DFT results

## SrAg2Ga2 (space group P4/nmm)
DFT-r2SCAN results
mean Bader charge (Sr): 1.41 e
mean Bader charge (Ag): -0.64 e
mean Bader charge (Ga): -0.06 e